Relaxed structures from a DFT study of Fe on Zn's site at the perfect screw dislocation in ZnSe (F-43m)

They can include metastable forms and reference structures, such as a clean host or a free molecule. Learned potentials proposed many of the starting structures, and made any amorphous part.

The defect in the dipole's cell (FeSe288Zn287, charge -2, net moment 3.7 μB), relaxed in r2SCAN:
576
Lattice="21.2817 -19.6264 2.0022 20.5827 19.6264 -2.0039 0 0 16.0278" pbc="T T T"
Zn 30.05 10.226 -0.951
Se 13.777 9.362 -0.84
Zn 13.802 6.904 -0.697
Zn 27.728 6.992 -0.674
Se 27.722 9.447 -0.721
Zn 16.097 10.171 -0.674
Se 16.086 12.623 -0.712
Se 20.755 9.391 -0.565
Zn 23.068 10.227 -0.578
Se 23.059 12.685 -0.556
Zn 18.397 13.449 -0.576
Zn 25.375 13.513 -0.628
Se 18.461 6.096 -0.511
Se 25.42 6.164 -0.492
Zn 20.77 6.935 -0.461
Se 18.377 15.9 -0.465
Zn 20.677 16.743 -0.399
Zn 18.498 3.641 -0.305
Zn 25.465 3.711 -0.257
Se 23.163 2.868 -0.211
Se 20.593 19.192 -0.14
Se 20.995 -0.424 0.107
Zn 16.358 0.351 0.082
Zn 23.294 0.427 0.145
Se 14.091 -0.505 0.181
Zn 21.044 -2.873 0.346
Se 27.954 -0.355 0.313
Se 5.66 2.918 0.297
Se 18.744 -3.724 0.383
Se 25.704 -3.639 0.444
Zn 30.258 0.496 0.435
Zn 35.896 3.576 0.403
Zn 14.107 -2.928 0.547
Zn 28.026 -2.806 0.57
Se 33.616 2.713 0.629
Zn 7.931 3.797 0.574
Se 7.961 6.226 0.709
Se 30.382 -6.928 0.796
Zn 11.799 -6.171 0.909
Se 11.799 -3.732 0.938
Se 32.69 -3.667 0.862
Zn 31.22 6.933 0.924
Se 10.286 9.403 0.947
Zn 32.702 -6.115 0.981
Se 31.221 9.393 1.017
Zn 10.307 6.948 1.057
Zn 12.609 10.208 1.131
Se 9.463 -6.941 1.158
Zn 35.001 -2.908 1.322
Se 12.685 2.73 1.328
Se 14.966 6.063 1.343
Se 28.899 6.188 1.311
Se 17.267 9.355 1.349
Zn 26.557 10.254 1.303
Zn 14.912 13.444 1.275
Zn 7.102 -2.858 1.416
Se 24.24 9.429 1.421
Zn 19.58 10.189 1.431
Se 19.571 12.645 1.429
Se 26.553 12.714 1.354
Se 4.772 -3.651 1.523
Zn 14.988 3.592 1.543
Zn 28.92 3.742 1.536
Zn 17.28 6.897 1.468
Zn 24.255 6.972 1.509
Zn 21.881 13.481 1.457
Se 34.956 -0.481 1.595
Se 21.945 6.134 1.556
Se 21.857 15.937 1.586
Se 19.688 2.833 1.733
Se 6.897 -0.379 1.8
Zn 37.232 0.35 1.832
Se 26.628 2.882 1.757
Zn 21.989 3.68 1.767
Zn 2.29 0.43 1.884
Se 17.533 -0.465 2.109
Zn 12.797 0.292 2.094
Zn 19.819 0.39 2.079
Se 20.015 -16.8 2.246
Zn 22.304 -15.939 2.243
Se 24.475 -0.384 2.18
Zn 9.008 0.63 2.221
Zn 26.798 0.445 2.302
Zn 4.483 3.741 2.313
Se 22.282 -13.49 2.434
Se 22.217 -3.681 2.367
Zn 17.571 -2.912 2.377
Zn 24.525 -2.831 2.422
Se 37.114 2.777 2.354
Zn 17.618 -12.738 2.501
Zn 24.581 -12.636 2.497
Zn 19.925 -9.434 2.531
Se 19.926 -6.98 2.513
Zn 22.233 -6.131 2.502
Se 15.276 -3.758 2.542
Se 15.314 -13.581 2.62
Se 17.62 -10.281 2.601
Se 24.582 -10.187 2.558
Se 26.893 -6.898 2.614
Zn 15.279 -6.203 2.638
Se 29.201 -3.627 2.611
Se 31.493 -0.329 2.566
Se 9.145 3.006 2.602
Zn 26.893 -9.345 2.683
Zn 12.967 -9.458 2.809
Zn 29.216 -6.075 2.764
Zn 31.516 -2.759 2.8
Zn 32.34 3.662 2.821
Se 12.964 -7.006 2.882
Se 32.409 6.111 2.875
Se 33.872 -6.965 3.021
Zn 10.649 -2.851 2.97
Se 11.475 6.096 3.109
Zn 30.05 10.224 3.059
Zn 8.298 -6.101 3.2
Se 10.777 -0.45 3.237
Zn 11.527 3.635 3.231
Se 13.776 9.363 3.165
Se 36.18 -3.738 3.338
Zn 13.802 6.904 3.309
Zn 27.735 6.984 3.337
Se 27.724 9.441 3.289
Zn 16.096 10.172 3.332
Se 16.085 12.625 3.294
Se 8.304 -3.635 3.363
Se 20.755 9.391 3.442
Zn 23.068 10.226 3.429
Zn 18.396 13.45 3.43
Zn 25.375 13.512 3.379
Zn 38.48 -2.913 3.545
Se 30.104 2.87 3.487
Se 18.461 6.096 3.496
Se 25.422 6.166 3.514
Zn 20.771 6.934 3.545
Se 23.059 12.685 3.451
Se 18.376 15.901 3.54
Zn 3.581 -2.854 3.558
Zn 33.663 0.382 3.605
Se 16.2 2.787 3.603
Zn 20.676 16.743 3.607
Zn 18.499 3.64 3.702
Zn 25.466 3.712 3.736
Se 38.422 -0.47 3.812
Se 23.162 2.868 3.795
Se 3.46 -0.4 3.856
Zn 40.702 0.387 3.889
Zn 5.721 0.495 3.853
Se 20.592 19.192 3.866
Se 20.988 -0.426 4.111
Zn 16.359 0.351 4.09
Zn 23.285 0.424 4.14
Se 23.482 -16.755 4.225
Se 14.092 -0.505 4.188
Zn 18.821 -15.992 4.282
Se 28.006 -0.337 4.331
Se 5.66 2.918 4.304
Zn 21.103 -12.688 4.448
Se 18.742 -3.724 4.39
Se 25.704 -3.641 4.449
Zn 21.043 -2.874 4.352
Zn 35.892 3.585 4.41
Se 18.802 -13.538 4.482
Se 25.758 -13.442 4.501
Se 21.101 -10.235 4.53
Se 23.406 -6.935 4.517
Zn 18.755 -6.174 4.515
Fe 30.325 0.521 4.5
Zn 16.45 -9.466 4.62
Zn 23.407 -9.385 4.555
Se 16.45 -7.015 4.63
Zn 25.718 -6.087 4.595
Zn 14.107 -2.929 4.555
Zn 28.015 -2.765 4.565
Se 33.609 2.726 4.636
Zn 7.932 3.797 4.581
Zn 14.151 -12.741 4.66
Zn 28.061 -12.6 4.695
Se 28.066 -10.157 4.706
Se 7.961 6.226 4.716
Se 14.137 -10.283 4.783
Se 30.383 -6.925 4.8
Zn 30.399 -9.377 4.917
Zn 11.799 -6.172 4.916
Se 11.799 -3.732 4.946
Se 32.687 -3.657 4.865
Zn 31.219 6.925 4.931
Zn 32.701 -6.104 4.984
Se 10.287 9.403 4.954
Se 31.22 9.386 5.026
Zn 10.307 6.948 5.064
Zn 12.61 10.208 5.135
Se 9.463 -6.943 5.166
Zn 34.997 -2.903 5.324
Se 12.685 2.731 5.335
Se 14.966 6.063 5.349
Se 28.904 6.159 5.32
Zn 26.557 10.253 5.309
Zn 14.911 13.445 5.28
Zn 7.102 -2.858 5.423
Se 17.267 9.356 5.355
Se 24.24 9.428 5.428
Zn 19.579 10.189 5.438
Se 19.57 12.645 5.436
Se 26.553 12.713 5.361
Se 4.772 -3.651 5.53
Zn 14.987 3.593 5.549
Zn 28.936 3.692 5.484
Zn 17.279 6.898 5.474
Zn 24.255 6.97 5.513
Zn 21.881 13.481 5.464
Se 34.963 -0.474 5.58
Se 21.946 6.133 5.563
Se 21.856 15.937 5.593
Se 19.689 2.833 5.741
Se 6.896 -0.379 5.807
Zn 37.238 0.357 5.832
Se 26.626 2.892 5.758
Zn 21.99 3.68 5.772
Zn 2.289 0.43 5.891
Se 17.533 -0.466 6.117
Zn 12.797 0.292 6.101
Zn 19.819 0.39 6.087
Se 24.447 -0.389 6.186
Zn 26.753 0.449 6.217
Zn 9.007 0.63 6.228
Se 20.014 -16.799 6.253
Zn 22.303 -15.939 6.25
Zn 4.483 3.741 6.32
Se 22.282 -13.49 6.441
Se 22.214 -3.683 6.375
Zn 17.57 -2.913 6.384
Zn 24.523 -2.836 6.42
Se 37.114 2.781 6.36
Zn 17.619 -12.736 6.508
Zn 24.581 -12.636 6.504
Zn 19.926 -9.434 6.538
Se 19.925 -6.981 6.52
Zn 22.231 -6.133 6.508
Se 15.276 -3.759 6.55
Se 15.315 -13.575 6.628
Se 17.62 -10.279 6.608
Se 24.583 -10.187 6.565
Se 26.894 -6.898 6.62
Zn 15.279 -6.204 6.645
Se 29.207 -3.628 6.608
Se 31.558 -0.367 6.612
Se 9.145 3.006 6.609
Zn 26.893 -9.346 6.69
Zn 12.965 -9.461 6.816
Zn 29.217 -6.076 6.768
Zn 31.532 -2.796 6.838
Zn 32.375 3.614 6.794
Se 12.963 -7.009 6.89
Se 32.399 6.077 6.881
Se 33.872 -6.965 7.025
Zn 10.649 -2.851 6.977
Se 11.475 6.095 7.116
Zn 30.05 10.222 7.065
Zn 8.298 -6.102 7.207
Se 10.776 -0.45 7.245
Zn 11.527 3.634 7.238
Se 13.776 9.363 7.172
Se 36.18 -3.735 7.341
Zn 13.801 6.904 7.315
Zn 27.737 6.977 7.333
Se 27.725 9.436 7.293
Zn 16.096 10.172 7.339
Se 16.085 12.625 7.299
Se 8.304 -3.636 7.37
Se 20.754 9.391 7.449
Zn 23.067 10.226 7.435
Zn 18.396 13.45 7.436
Zn 25.374 13.512 7.385
Se 30.091 2.881 7.53
Se 18.461 6.096 7.503
Se 25.422 6.165 7.521
Se 23.058 12.685 7.457
Se 18.376 15.902 7.546
Zn 3.581 -2.854 7.565
Zn 38.48 -2.912 7.55
Zn 33.722 0.346 7.617
Se 16.2 2.787 7.61
Zn 20.77 6.935 7.551
Zn 20.676 16.743 7.614
Zn 18.498 3.64 7.708
Zn 25.467 3.713 7.74
Se 38.42 -0.468 7.816
Se 23.165 2.87 7.803
Se 3.46 -0.4 7.863
Zn 40.701 0.387 7.896
Zn 5.72 0.494 7.86
Se 20.591 19.192 7.873
Se 20.987 -0.426 8.122
Zn 16.358 0.351 8.097
Se 23.482 -16.755 8.232
Se 14.091 -0.506 8.195
Zn 23.282 0.428 8.153
Zn 18.821 -15.99 8.289
Se 27.934 -0.367 8.312
Se 5.66 2.917 8.311
Se 18.742 -3.725 8.397
Zn 21.042 -2.875 8.359
Zn 30.215 0.493 8.372
Zn 35.892 3.578 8.419
Se 18.803 -13.537 8.489
Se 25.757 -13.442 8.508
Zn 21.103 -12.687 8.456
Se 21.101 -10.234 8.537
Se 23.406 -6.935 8.523
Zn 18.753 -6.176 8.522
Se 25.703 -3.642 8.454
Zn 16.446 -9.471 8.627
Zn 23.407 -9.386 8.562
Se 16.448 -7.019 8.638
Zn 25.718 -6.091 8.6
Zn 14.106 -2.929 8.562
Zn 28.028 -2.818 8.571
Se 33.611 2.709 8.645
Zn 7.931 3.796 8.588
Zn 14.139 -12.753 8.666
Zn 28.061 -12.601 8.702
Se 28.065 -10.158 8.714
Se 7.96 6.225 8.723
Se 14.132 -10.293 8.791
Se 30.383 -6.929 8.807
Zn 30.398 -9.381 8.924
Zn 11.798 -6.173 8.923
Se 32.7 -3.681 8.89
Zn 31.223 6.921 8.932
Zn 32.706 -6.128 9
Se 11.799 -3.733 8.953
Se 10.286 9.402 8.961
Se 31.221 9.383 9.031
Zn 10.306 6.946 9.071
Zn 12.611 10.2 9.146
Se 9.463 -6.945 9.173
Zn 35.009 -2.919 9.339
Se 12.685 2.73 9.342
Se 28.902 6.174 9.331
Zn 26.557 10.252 9.312
Zn 14.915 13.439 9.291
Zn 7.101 -2.858 9.43
Se 14.966 6.063 9.356
Se 17.266 9.356 9.361
Se 24.24 9.429 9.435
Zn 19.579 10.189 9.444
Se 19.57 12.645 9.442
Se 26.553 12.712 9.367
Se 4.771 -3.652 9.537
Zn 28.921 3.725 9.532
Zn 17.279 6.897 9.481
Zn 24.254 6.972 9.52
Zn 21.88 13.481 9.47
Se 34.973 -0.487 9.607
Zn 14.987 3.592 9.556
Se 21.945 6.135 9.57
Se 21.856 15.937 9.6
Se 19.689 2.833 9.748
Se 6.896 -0.38 9.814
Zn 37.248 0.352 9.844
Se 26.625 2.893 9.772
Zn 21.989 3.682 9.779
Zn 2.289 0.43 9.898
Se 17.532 -0.466 10.125
Zn 12.797 0.292 10.108
Zn 19.817 0.391 10.097
Se 24.463 -0.387 10.193
Zn 9.007 0.63 10.235
Se 20.015 -16.799 10.259
Zn 22.304 -15.939 10.257
Zn 26.765 0.465 10.261
Zn 4.483 3.741 10.327
Se 22.282 -13.49 10.448
Se 22.217 -3.681 10.381
Zn 17.57 -2.913 10.391
Zn 24.525 -2.836 10.429
Se 37.117 2.777 10.366
Zn 17.616 -12.739 10.514
Zn 24.582 -12.637 10.511
Zn 19.924 -9.435 10.545
Se 19.925 -6.981 10.527
Zn 22.232 -6.132 10.515
Se 15.312 -13.581 10.634
Se 17.618 -10.281 10.615
Se 24.582 -10.187 10.573
Se 26.893 -6.899 10.627
Se 15.276 -3.76 10.557
Se 29.207 -3.633 10.623
Se 31.536 -0.357 10.598
Se 9.145 3.005 10.616
Zn 26.893 -9.347 10.697
Zn 15.278 -6.205 10.652
Zn 12.965 -9.462 10.822
Zn 29.219 -6.086 10.777
Zn 31.53 -2.799 10.834
Zn 32.386 3.63 10.807
Se 12.963 -7.01 10.896
Se 32.4 6.085 10.889
Se 33.876 -6.973 11.039
Zn 10.649 -2.851 10.984
Se 11.475 6.094 11.123
Zn 30.051 10.222 11.07
Zn 8.298 -6.102 11.213
Zn 11.527 3.634 11.245
Se 13.777 9.36 11.181
Se 10.777 -0.45 11.251
Zn 13.802 6.902 11.324
Zn 27.73 6.986 11.346
Se 27.723 9.442 11.3
Zn 16.097 10.17 11.347
Se 16.087 12.622 11.309
Se 36.185 -3.742 11.357
Se 8.304 -3.636 11.377
Zn 23.067 10.226 11.442
Zn 18.398 13.448 11.445
Zn 25.374 13.512 11.391
Se 30.101 2.889 11.548
Se 18.46 6.096 11.51
Se 25.42 6.166 11.529
Se 20.754 9.391 11.456
Se 23.058 12.685 11.464
Zn 3.58 -2.854 11.572
Zn 38.485 -2.915 11.56
Zn 33.728 0.371 11.62
Se 16.2 2.787 11.617
Zn 20.77 6.935 11.558
Se 18.378 15.9 11.556
Zn 20.677 16.743 11.622
Zn 18.498 3.641 11.715
Se 38.422 -0.472 11.829
Se 23.162 2.869 11.81
Zn 25.461 3.715 11.756
Se 3.46 -0.4 11.87
Zn 40.703 0.387 11.905
Zn 5.72 0.495 11.867
Se 20.592 19.192 11.881
Se 20.992 -0.425 12.128
Zn 16.358 0.351 12.105
Se 23.483 -16.755 12.239
Se 14.091 -0.506 12.203
Zn 23.288 0.427 12.162
Zn 18.824 -15.991 12.295
Se 27.949 -0.361 12.33
Se 5.66 2.918 12.318
Se 18.743 -3.724 12.404
Zn 21.044 -2.874 12.367
Zn 30.236 0.5 12.408
Zn 35.899 3.577 12.425
Se 18.802 -13.538 12.495
Se 25.758 -13.442 12.515
Zn 21.103 -12.687 12.462
Se 21.101 -10.234 12.544
Se 23.407 -6.934 12.53
Zn 18.754 -6.175 12.53
Se 25.704 -3.641 12.463
Zn 16.447 -9.471 12.634
Zn 23.407 -9.385 12.569
Se 16.449 -7.018 12.645
Zn 25.718 -6.091 12.609
Zn 14.106 -2.929 12.569
Zn 28.025 -2.817 12.587
Se 33.615 2.711 12.649
Zn 7.931 3.796 12.595
Zn 14.144 -12.752 12.674
Zn 28.061 -12.601 12.709
Se 28.066 -10.158 12.721
Se 7.96 6.225 12.73
Se 14.133 -10.292 12.797
Se 30.383 -6.929 12.817
Zn 30.399 -9.382 12.932
Zn 11.798 -6.173 12.93
Se 32.696 -3.673 12.89
Zn 31.221 6.925 12.942
Zn 32.705 -6.123 13.005
Se 11.799 -3.733 12.959
Se 10.286 9.402 12.969
Se 31.221 9.386 13.038
Zn 10.307 6.946 13.079
Se 9.463 -6.945 13.179
Zn 12.61 10.203 13.153
Zn 35.008 -2.916 13.348
Se 12.685 2.73 13.349
Se 28.9 6.18 13.337
Zn 26.555 10.256 13.32
Zn 14.914 13.44 13.297
Zn 7.101 -2.858 13.437
Se 14.966 6.062 13.364
Se 17.267 9.355 13.37
Se 24.239 9.429 13.442
Se 26.552 12.715 13.373
Se 4.771 -3.651 13.543
Zn 17.28 6.897 13.489
Zn 24.253 6.971 13.53
Zn 19.58 10.189 13.452
Se 19.572 12.645 13.45
Zn 21.881 13.481 13.478
Se 34.964 -0.484 13.615
Zn 14.987 3.592 13.564
Zn 28.92 3.732 13.553
Se 21.944 6.134 13.577
Se 21.857 15.937 13.607
Se 6.896 -0.379 13.821
Se 19.688 2.833 13.755
Se 26.625 2.894 13.78
Zn 21.989 3.681 13.789
Zn 2.289 0.43 13.906
Zn 37.243 0.351 13.854
Se 17.535 -0.466 14.131
Zn 12.797 0.292 14.115
Zn 19.821 0.39 14.104
Se 24.467 -0.386 14.201
Zn 9.007 0.63 14.242
Se 20.016 -16.8 14.266
Zn 22.305 -15.939 14.264
Zn 26.771 0.467 14.286
Zn 4.482 3.741 14.334
Se 22.218 -3.68 14.389
Zn 17.571 -2.913 14.398
Zn 24.527 -2.834 14.441
Se 37.119 2.776 14.373
Se 22.282 -13.49 14.454
Zn 17.617 -12.739 14.522
Zn 24.581 -12.636 14.518
Se 19.926 -6.98 14.534
Zn 22.233 -6.132 14.523
Se 15.313 -13.582 14.641
Se 17.619 -10.281 14.622
Se 24.582 -10.187 14.579
Zn 19.925 -9.434 14.552
Se 26.892 -6.898 14.635
Se 15.276 -3.759 14.563
Se 29.204 -3.631 14.631
Se 31.517 -0.344 14.589
Se 9.145 3.006 14.623
Zn 26.893 -9.347 14.704
Zn 15.279 -6.204 14.659
Zn 12.966 -9.461 14.83
Zn 29.217 -6.084 14.786
Zn 31.525 -2.789 14.835
Zn 32.366 3.64 14.836
Se 12.964 -7.009 14.903
Se 32.401 6.093 14.897
Se 33.874 -6.97 15.044
Zn 10.649 -2.851 14.991
Se 11.475 6.095 15.13
Zn 8.298 -6.101 15.219
Se 10.776 -0.45 15.258
Zn 11.527 3.634 15.252
Se 36.183 -3.741 15.363
Se 8.304 -3.635 15.383
Zn 3.581 -2.854 15.579
Zn 38.483 -2.914 15.567
Zn 33.72 0.379 15.631
Se 16.199 2.787 15.624
Se 30.095 2.889 15.551
Se 38.42 -0.472 15.837
Se 3.46 -0.4 15.877
Zn 40.701 0.387 15.912
Zn 5.721 0.495 15.874
Se 23.482 -16.755 16.246
Zn 18.826 -15.991 16.302
Se 18.803 -13.538 16.502
Se 25.758 -13.442 16.522
Zn 21.103 -12.687 16.469
Se 23.407 -6.933 16.538
Zn 18.755 -6.175 16.537
Se 21.101 -10.234 16.551
Zn 16.448 -9.47 16.641
Zn 23.407 -9.385 16.577
Zn 25.718 -6.088 16.617
Zn 14.145 -12.75 16.682
Zn 28.061 -12.6 16.716
Se 28.066 -10.157 16.728
Se 16.45 -7.017 16.651
Se 14.134 -10.291 16.804
Zn 30.398 -9.38 16.939
